Task: estimate the PBEsol result for the band of the O-H stretch of hydrogen-bonded OH bonded to Si (one mode per cell) at the reacting site after the step B-O-H* + HfCl4 → B-O-HfCl3* + HCl (earlier: BCl3 binds at O-H and loses Cl as HCl, then H2O replaces the grafted group's Cl with OH, releasing HCl (twice)) on α-cristobalite SiO2(101) surface with 4.9 single silanol groups per nm² (A_cell = 1.6 nm²) (remark: not checked against measurements; the product may have lower forms; rough, from few k-points).
Answer: infrared intensity (per cell, summed over both in-plane directions) 1900 km/mol

Task: estimate the PBEsol on HSE06 geometries result for W incorporated on the In sublattice complexed with an In vacancy defect in c-In2O3 (charge +1, spin 1/2, on the In site with 6 O at a mean 2.18 Å and the In site with 6 O at a mean 2.19 Å, about C1 symmetry, nucleus: In with 6 O at 2.10 to 2.27 Å, 2.22 Å from the atom with the most spin) (remark: this charge is never the stable one; the sign means little, as η is near 1).
Answer: quadrupole coupling eQVzz/h of ¹¹⁵In 150 MHz

Task: estimate the DD-PBE0 on HSE06 geometries result for vanadium (V, which isn't a vacancy) on Si's site next to a vacancy of C in 4H-SiC [P63mc] (4H polytype, charge -2, spin 1/2, on the hexagonal site of C and the quasi-cubic site of Si, about Cs symmetry, nucleus: Si with 4 C at 1.85 to 1.90 Å, 2.99 Å from the atom with the most spin, mean of 2 alike).
Answer: net spin on the atom (in its Voronoi cell) 0.005 electrons

Task: estimate the HSE06 on r2SCAN geometries result for a Ga atom (bonded to 5 O; to 4 O without the defect; 3.56 Å from the defect) at an O vacancy (charge +2; the missing O was bonded to 1 In and 2 Ga; nearest metals In at 2.3 Å, Ga at 2.5 Å, Ga at 2.9 Å, Ga at 3.1 Å and Ga at 3.3 Å) in amorphous ternary oxide containing indium and gallium in a mole ratio of 1 to 5 (remark: such values missed their lab check; a learned potential made the glass; includes a lasting rearrangement of the glass).
Answer: quadrupole coupling C_Q of ⁷¹Ga 18.1 MHz

Task: estimate the r2SCAN+rVV10//rev-vdW-DF2 result for the reaction Al(CH3)2Cl* + CuI* → Al(CH3)2ClI* + Cu* on Al/Cu-terminated η2-CuAl(001) (axes b < c < a) (remark: the same calculation in rev-vdW-DF2 missed its lab check; no saddle was found on the path; further bonds break past the saddle).
Answer: energy of the proposed path's top above the separately adsorbed reactants 1.28 eV

Task: estimate the RPBE on r2SCAN geometries result for Ca incorporated on the Si sublattice in Ni3Si [Pm-3m, no. 221] (chemical potentials bounded by the elemental phases or spontaneous vacancy formation, competing compounds not considered) (remark: not checked against measurements).
Answer: solution energy (Ni-rich, Ca from bulk Ca) 1.39 eV and solution energy (Si-rich, Ca from bulk Ca) 3.10 eV

Q: What does RPBE//rev-vdW-DF2 give for ScBr2 adsorbed on Sc/Si-terminated ScSi(010) (axes c < a < b) (remark: the same calculation in rev-vdW-DF2 missed its lab check)?
A: The formation energy (against Sc(s), HBr(g) and H2(g)) is -4.55 eV.

Task: estimate the r2SCAN+rVV10 result for HfO2 in the tetragonal P42/nmc phase with 6.25% silicon and 6.25% titanium substitution on the cation sublattice (zero stress, one Hf28Si2Ti2O64 special quasirandom structure (SQS)) (remark: this method missed its lab check; the polar phase is strongly distorted; the tetragonal cell is distorted, and is tetragonal only on average).
Answer: energy relative to the polar Pca21 phase -24.8 meV per formula unit

Q: What does LDA on r2SCAN+rVV10 geometries give for a free-standing 6-cation-layer (0001) slab of hexagonal P-3m1 La2O3 ((hkl) relative to a 3.9 Å × 3.9 Å × 6.1 Å cell, 2 × 2 in-plane supercell, adsorbate-free, 2 Sr on La sites with 1 V_O per 53 Å² cell, dopants one cation layer below the surface) (remark: the same calculation in r2SCAN+rVV10 missed its lab check)?
A: The segregation energy from the film's middle (negative if favorable) is 0.004 eV per Sr.

Task: estimate the ωB97M-V/SMD//B3LYP-D4 result for the second transition state (TS2) of H3O⁺-assisted hydrolytic cleavage of the Si–N bond in the Si3N4 cluster model Si(NH2)2(OH)–NHSiH3 in water (4 further explicit waters, etchant at 1 mol/L, associative path; at this point: H transfer).
Answer: Si-N Wiberg bond order (bond to the leaving group) 0.75, intrinsic atomic orbital charge on the central Si 1.77 e and intrinsic atomic orbital charge on the leaving N -1.19 e

Q: What does PBE0-D3(BJ)//ωB97X-D3(BJ) give for the gas-phase dissociative ionization e⁻ + Cr(C2Me2)(CO)4 → Cr(C2Me2)(CO)3⁺ + CO + 2 e⁻ (C2Me2: 2-butyne) (remark: not checked against measurements; a ground state's spin is unsure)?
A: The thermochemical threshold energy at 0 K is 8.58 eV.

Q: What does transition-state theory on RPBE with r2SCAN+rVV10's prefactor give for a single Cu adatom at an A step (with a square microfacet) of Au(111) (remark: the same calculation in r2SCAN+rVV10 missed its lab check on barriers)?
A: The rate per path of hopping along the step's foot (25 °C) is 13000 s⁻¹, the rate per path of hopping along the step's foot (100 °C) is 670000 s⁻¹, the rate per path of hopping along the step's foot (250 °C) is 6.2e+07 s⁻¹ and the rate per path of hopping along the step's foot (400 °C) is 7.6e+08 s⁻¹.

Q: What does rev-vdW-DF2 give for the band of the twist of NH2 bonded to N and Rh (mixed with the rock of NH2 bonded to N and Rh; one mode per cell) at the reacting site after the step N2H4 → NHNH2* + H* (N2H4 dissociates at a bond to H) on bare Rh(111) (1.0 nm² cell) (remark: not checked against measurements; the product may have lower forms)?
A: The infrared intensity (per cell, field normal to the surface) is 0.0 km/mol.

Q: What does r2SCAN on r2SCAN+rVV10 geometries give for the reaction Si-N + CH3OH → Si-OCH3 + H-N of one molecule with one Si-N bond in amorphous SiBCN containing 8 atomic percent hydrogen (modeled as Si28B24N54C8H10) (one bond chosen as representative, 1.75 Å long, coordination 4 N at the attacked Si and 3 Si at the leaving N, angles to the bond at that N 99° and 125°) (remark: not checked against measurements; the glass is a bond-switching model; this glass's gap and easiest reactions may be those of defects)?
A: The energy of the molecule beside the bond before it reacts (relative to the free gas and the empty glass) is -0.54 eV.

Q: What does HISS + transition-state theory with a kT/h prefactor give for oxygen vacancy near the a-ZrO2/a-Al2O3 interface (0.6 Å into the amorphous ZrO2 from interface 1, total charge +2, reaction: H in the O vacancy + H on a nearby anion → the vacancy + H2) (remark: one path at one site in one model; the vacancy has moved by the end; the products have a lower arrangement; not checked against measurements)?
A: The log10 of the zero-point-corrected reverse rate per second (at 125 °C) is -1.5 and the log10 of the zero-point-corrected reverse rate per second (at 400 °C) is 4.6.

Task: estimate the LDA on r2SCAN+rVV10 geometries result for a free-standing (010) film of 6 cation layers cut from polar orthorhombic (Pca21) ZrO2 (polar axis c, at -1.5% biaxial strain, bare) (remark: not checked against measurements; it may have no barrier to the lower form; only metastable).
Answer: surface energy (mean of both faces, relative to the equally strained crystal) 2.02 J/m2, energy relative to the bulk monoclinic (P21/c) phase without strain 578.9 meV per cation and magnitude of the difference between its faces' vacuum levels 0.00 eV

Task: estimate the PBEsol on r2SCAN geometries result for the recoil ejection of H from the surface of Si(110):H (1 H per top Si) + 0.8 HCl/nm² (primary knock-on atom H in the topmost position, 1 H–Si bond to the slab, directed along the normal toward vacuum, 1.25 nm² cell, 0 K) (remark: the same calculation in r2SCAN missed its lab check on differences between elements' cohesive energies).
Answer: frozen-atom removal energy (to take neutral H far away with every atom frozen) 3.65 eV

Q: What does CCSD(T) with measured sublimation enthalpies give for the reaction MoCp2Cl2(g) + 5/4 HCOOH(g) → Mo(s) + 7/4 CpH(g) + 5/2 CO(g) + 2 HCl(g)?
A: The reaction enthalpy at 298 K is 2.42 eV.

Task: estimate the RPBE//r2SCAN+rVV10 result for a neutral Mg atom on Ga's site in clean GaAs(111)A-2×2 (1.66 nm² cell) (remark: r2SCAN+rVV10 missed its lab check; a carrier lies partly on the slab's underside).
Answer: segregation energy from the fifth atomic layer to the top atomic layer (negative if favourable) -0.13 eV and segregation energy from the fifth atomic layer to the third atomic layer (negative if favourable) -0.17 eV

Task: estimate the r²SCAN result for a Si vacancy with added 4 H near the interface of SiO2 on the polar faces of 4H-SiC (0.7 Å into the 4H-SiC from interface 1, the Si face, (0001), of 4H-SiC against SiO2) (remark: one site in one model; the defect moves or rebonds away from this site; includes a wider rearrangement of the stack; not checked against measurements).
Answer: binding energy (positive if bound) relative to 4 separate atoms of interstitial H 7.0 Å into the 4H-SiC (Fermi level at the VBM of 4H-SiC) 7.89 eV and binding energy (positive if bound) relative to 4 separate atoms of interstitial H 7.0 Å into the 4H-SiC (Fermi level at mid-gap of 4H-SiC) 15.02 eV

Task: estimate the PBEsol + harmonic transition-state theory on rescaled r2SCAN geometries and vibrations result for interstitial S diffusion in TaN [P-6m2, no. 187] (stable site: S in place of N, N pushed out, fastest path inside the (001) plane, 1 bar partial pressure of both H2S and H2, dilute, no compound forming) (remark: not checked against measurements; the small cell strains the interstitial, raising its energy; the small cell strains the saddle, raising its energy; a lower path may have been missed).
Answer: log10 of the permeability in atoms/(m s) (100 °C) -132.6, log10 of the permeability in atoms/(m s) (400 °C) -64.8 and log10 of the permeability in atoms/(m s) (800 °C) -33.3

Task: estimate the RPBE result for Ru self-diffusion along the coincidence interface of Ru(0001) with Ti-terminated TiN(111) (commensurate 16:13 interface supercell, rotated 13.9°, TiN strained 0.3%/0.3%) (remark: the same calculation in r2SCAN missed its lab check; an idealized interface).
Answer: formation energy of the Ru vacancy 1.58 eV and formation energy of the Ru self-interstitial 4.14 eV

Q: What does r²SCAN give for cubic SrTiO3 (Pm-3m) with La on 12.5% of the Sr sites (2.1×10²¹ cm⁻³) (periodic array of neutral dopants, at the undoped r2SCAN lattice, no spin-orbit coupling) (remark: the same calculation in HSE06 missed its lab check; forms that distort the whole host were lower)?
A: The calculated change in the band gap (undoped host with as many electrons in jellium) is 0.177 eV, the optical effective mass (undoped host with as many electrons in jellium) is 0.790 m_e and the unscreened plasma energy (undoped host with as many electrons in jellium) is 1.91 eV.

Task: estimate the CCSD(T)//ωB97X-D3(BJ) result for the gas-phase dissociative ionization e⁻ + InF3(NHMe2) → InF2(NHMe2) + F⁺ + 2 e⁻ (remark: not checked against measurements).
Answer: thermochemical threshold energy at 0 K 22.24 eV

Task: estimate the LAK on r2SCAN geometries result for an In atom (bonded to 5 O; 3.48 Å from the defect) at an O vacancy (charge 0; the missing O was bonded to 1 In and 2 Ga; nearest metals In at 1.5 Å, Ga at 1.6 Å, Ga at 2.4 Å, Zn at 2.7 Å and In at 3.4 Å) in amorphous oxide with a metal composition of In:Ga:Zn = 3:1:1 (remark: such values missed their lab check, which had only other elements; a learned potential made the glass).
Answer: quadrupole coupling C_Q of ¹¹⁵In -232 MHz

Q: What does LC-ωPBE-D3(BJ)/SMD//B3LYP-D4 give for Si-Si bond oxidation by Cl2 in water (silicon cluster model Si(SiH3)(OH)2-SiH3) (one-step oxidation, [etchant] = 1 M, 3 extra explicit H2O) (remark: this method missed its lab check; the change with temperature is unreliable)?
A: The log10 of the Eyring rate per bond in s⁻¹ (80 °C, 1 mol/L of etchant) is -0.5.

Q: What does ωB97X-D3(BJ) give for the gas-phase reaction between AlH(CH3)2 and SiHCl yielding the insertion product Al(SiH2Cl)(CH3)2?
A: The reaction entropy at 298 K and 1 bar is -156.5 J/(mol K) and the zero-point contribution to the reaction enthalpy is 13.4 kJ/mol.

Q: What does rev-vdW-DF2 give for the reaction TiCpCl3(g) + 7 SiH3Cl(g) → TiSi2(s) + CpH(g) + 5 SiCl2(g) + 10 H2(g) (remark: this method missed its lab check, putting depositions too far uphill)?
A: The electronic reaction energy is 7.07 eV, the reaction free energy with each gas at 1 bar (200 °C) is 1.82 eV, the reaction free energy with each gas at 1 bar (300 °C) is 0.85 eV and the reaction free energy with each gas at 1 bar (400 °C) is -0.14 eV.

Q: What does ωB97X-D3(BJ) give for the transition state of the gas-phase reaction Ru(C2H5)Cp(CO)2 + Si(OH)3(Si(OH)3) → Ru(Si(OH)3)Cp(CO)2 + Si(OH)3(CH2CH3) (singlet path; second reactant: a molecular model of an oxygen vacancy, which is an Si-Si bond; surface modeled: silica)?
A: The Ru-C distance (breaking bond) is 3.04 Å, the Ru-C Mayer bond order (breaking bond) is 0.10, the Si-Si distance (breaking bond) is 2.52 Å, the Si-Si Mayer bond order (breaking bond) is 0.80, the Ru-Si distance (forming bond) is 3.55 Å and the Ru-Si Mayer bond order (forming bond) is 0.10.

Task: estimate the RPBE on r2SCAN geometries result for interstitial vanadium diffusion in MoSi2 [I4/mmm, no. 139] (remark: not checked against measurements).
Answer: migration barrier (within the (001) plane) 0.76 eV and migration barrier (in all three dimensions) 1.99 eV

Q: What does r2SCAN ΔSCF on r2SCAN+rVV10 geometries give for a C atom (in CH3; bonded to 3 H, and to 3 Cu of the surface; one of 2 alike) of the adsorbed product of the step AlMe* → Al* + Me* (earlier: AlMe3 monomer dissociates at its bond to Me, then the fragment gives Me to the face) on adsorbate-free Cu (111) facet (1.14 nm⁻² coverage) (remark: its lab check passed, but had no case like this; the product may have lower forms)?
A: The core-level C 1s binding energy (from the Fermi level, calibrated to one measured line) is 283.62 eV.

Task: estimate the HSE06 on r2SCAN geometries result for a Zn atom (bonded to 4 O; 3.82 Å from the defect) at interstitial H (charge +1; as a hydroxyl; nearest metals Ga at 2.5 Å, In at 2.7 Å, In at 3.0 Å, Zn at 3.0 Å and Ga at 3.1 Å) in amorphous oxide with a metal composition of In:Ga:Zn = 1:2:1 (remark: such values missed their lab check; a learned potential made the glass).
Answer: quadrupole coupling C_Q of ⁶⁷Zn -23.1 MHz